Calculated properties

| crystal | symmetry | system | theory | remark | result |
|---|---|---|---|---|---|
| YF3 | Pnma | Sb migration by the interstitial mechanism, orthorhombic, charge -1 | HSE06 hybrid DFT | The r2SCAN search in 64 sites also met a path whose top is at only about 0.5 eV; The lowest form's or the saddle's largest moves, in the smaller cell and then in HSE06, add up to over 0.8 Å, so HSE06's value is less sure | (0 1 0) in-plane migration barrier 0.73 eV |
| ZrW4O12 | I4/mmm | - | r2SCAN meta-GGA | - | N(EF) including spin-orbit coupling 0.26 per eV per atom; cohesive energy including spin-orbit coupling 6.51 eV per atom |
| LaPd4Pt2 | I4/mmm | (100) facet, outermost layer 2 Pd, subsurface LaPt2 | r2SCAN meta-GGA | - | displacement of surface palladium atoms away from the middle of the slab -0.17 Å |
| GeSeS | P2_1/c | Sb_{Ge}, in the growth limit that most favours this defect | r²SCAN+rVV10 with HSE06 band edges | - | midgap formation energy 1.14 eV |
| Cd4ZnTe5 | R3m | Sm_{Cd}, 3a site (0, 0, 0), most favorable growth conditions for the defect | r²SCAN+rVV10 with HSE06 band edges | - | midgap formation energy 1.07 eV |
| MgCdTe2 | R3m | (11-20) surface, ending in MgCdTe2 over MgCdTe2 | r²SCAN+rVV10 | - | displacement of surface tellurium atoms away from the middle of the slab 0.22 Å; displacement of surface cadmium atoms away from the middle of the slab -0.57 Å; displacement of surface magnesium atoms away from the middle of the slab -0.56 Å |
| InAlAs2 | R3m | Mg on In's site, in the growth that favours it most | r²SCAN+rVV10 with HSE06 band edges | - | midgap formation energy 0.25 eV |
| CdZn3Se4 | Amm2 | N_{Se}, 2b site (0.5, 0, 0.86), under growth conditions most favorable to the defect | r²SCAN+rVV10 with HSE06 band edges | further charges may be stable | midgap formation energy 1.87 eV |